Task: estimate the DFT (LDA) result for tetragonal Ag$_4$Mo (I4/m).
Answer: computed band gap 0.00 eV

Task: estimate the EV93 result for KGaBr6 (P1) (on the lattice of RbGaBr6).
Answer: computed band gap 2.42 eV

Task: estimate the DFT-HSE06 result for monoclinic As$_5$BGa$_2$In$_2$ (Cm).
Answer: computed band gap 0.87 eV

Task: estimate the DFT-PBEsol result for tausonite (strontium titanium oxide).
Answer: computed band gap 1.81 eV
When it is measured, the band gap is 3.2 eV (cubic perovskite).

Task: estimate the DFT-r2SCAN result for monoclinic Au$_2$Cr$_2$O$_7$ (C2/m).
Answer: computed band gap 0.00 eV

Q: What does PBEsol+DMFT give for Mg2LaRh (Cmcm)?
A: The computed band gap is 0.00 eV.

Q: What does DFT-HSE06 give for K3CrO8 (I-42m)?
A: The computed band gap is 3.93 eV.

Task: estimate the HSE06+D3(BJ) result for orthorhombic GeHfSeTe$_3$ (Cmc2$_1$).
Answer: computed band gap 0.97 eV

Task: estimate the DFT-r2SCAN result for triclinic As$_2$Ga$_3$In$_3$N$_3$P (P1) (at 1.5 GPa).
Answer: computed band gap 0.00 eV

Task: estimate the DD-r²SCANH result for AsOF (P21/c).
Answer: computed band gap 6.57 eV

Task: estimate the HISS+SOC result for monoclinic Ag$_2$Al$_5$ (C2/m).
Answer: computed band gap 0.00 eV

Task: estimate the HSEsol result for LaAuZnSb2 (P3m1) (on the lattice of LaAuZnAs2).
Answer: computed band gap 0.00 eV

Task: estimate the HSE06@PBE result for hexagonal RbCdCO$_3$H (P-6m2) (on the lattice of KCdCO3H).
Answer: computed band gap 2.80 eV

Q: What does DSH give for hexagonal ordered NaSe$_{0.5}$S$_{0.5}$ (P6$_3$mc) (+1.6% biaxial strain in the (10-10) plane)?
A: The computed band gap is 2.47 eV.

Task: estimate the HSE12s+SOC result for tetragonal MoNi$_5$Si$_6$ (P4mm).
Answer: computed band gap 0.00 eV

Q: What does DFT-PBEsol give for Cr3FeCo4 (I4/mmm) (+1.5% biaxial strain in the (001) plane) (remark: doubtful)?
A: The computed band gap is 0.00 eV.

Q: What does DFT-PBEsol give for tetragonal Co$_4$Fe$_3$Ni$_5$ (P4/mmm)?
A: The computed band gap is 0.00 eV.

Q: What does DFT-r2SCAN give for tetragonal MnNi$_4$PtRu$_2$ (P4/mmm)?
A: The computed band gap is 0.00 eV.

Q: What does r²SCAN+SOC give for tetragonal CuIr$_3$Si$_4$Zr$_2$ (P-4m2) (+3% biaxial strain in the (001) plane)?
A: The computed band gap is 0.00 eV.

Task: estimate the DFT-r2SCAN result for orthorhombic AgFe$_2$SbTe$_4$ (Aem2) (-1.2% biaxial strain in the (001) plane) (remark: doubtful: it relaxed to a cell whose proportions differ from the given one's by over 8%).
Answer: computed band gap 0.10 eV

Task: estimate the LDA (VWN) result for cubic scandium disilicide (Fm-3m).
Answer: computed band gap 0.00 eV

Task: estimate the SG4 result for Sn3Ge5Pb6 (Cm).
Answer: computed band gap 0.00 eV

Q: What does DFT-r2SCAN give for chalcopyrite AgInS2 (I-42d) (+2.25% biaxial strain in the (001) plane)?
A: The computed band gap is 0.80 eV.
When unstrained AgInS2 (chalcopyrite, I-42d) is measured, the band gap is 1.9 eV.

Task: estimate the DFT-HSE06 result for tetragonal AsBa$_2$CaN (P4/mmm).
Answer: computed band gap 0.28 eV

Task: estimate the DFT-PBEsol result for Ir3Pt5 (P4/mmm).
Answer: computed band gap 0.00 eV

Q: What does DFT-PBEsol give for tetragonal BaCuTe$_2$ (P4/nmm) (-0.5% biaxial strain in the (001) plane)?
A: The computed band gap is 0.00 eV.

Task: estimate the DFT-HSE06 result for monoclinic C$_8$Cr$_3$Hf$_2$Ta$_3$ (P2/m) (+3% uniaxial strain along [001]).
Answer: computed band gap 0.00 eV

Q: What does DFT-r2SCAN give for Ge3Sn3Si2 (Cm) (+1.5% biaxial strain in the (001) plane, other dimensions held)?
A: The computed band gap is 0.21 eV.

Task: estimate the DFT (LDA) result for Mn2CoS2O4 (Cm).
Answer: computed band gap 0.00 eV

Q: What does MS2 give for trigonal Fe$_2$Pt$_7$ (P-31m) (+0.5% uniaxial strain along [0001])?
A: The computed band gap is 0.00 eV.

Task: estimate the DFT-PBEsol result for trigonal AgAl$_6$CuNi$_2$ (P3m1) (+3% shear strain between [0001] and [11-20]).
Answer: computed band gap 0.00 eV

Q: What does HSE12s+SOC give for Mg10N4SeS3 (P1)?
A: The computed band gap is 2.44 eV.